DFT results

With AM05, we obtain for TaTi2Si2C5 (P3m1) a formation enthalpy of 0.01 eV per atom.
Calculations on In4AsSb3 (I-42m) with GGA-PBEsol yield a formation enthalpy of -0.11 eV per atom.
Calculations on Ir3Se4 (R-3m) with PET-OMat-S (machine-learned potential) (remark: doubtful: it includes the strain energy of another functional's geometry) yield a formation enthalpy of -0.05 eV per atom.
Calculations on PbSnHgTe3 (Imm2) with GGA-PBEsol yield a formation enthalpy of -0.22 eV per atom.
Calculations on HfMn2Ga4 (Immm) with GGA-PBEsol yield a formation enthalpy of -0.13 eV per atom.
With rVV10, we obtain for LuCu4Al8 (I4/mmm) a formation enthalpy of -0.28 eV per atom.
Calculations on EuTi4Fe8 (I4/mmm) with PBE+U yield a formation enthalpy of -0.10 eV per atom.
Calculations on CaAl2P2 (P63/mmc) with r²SCAN yield a formation enthalpy of -0.89 eV per atom.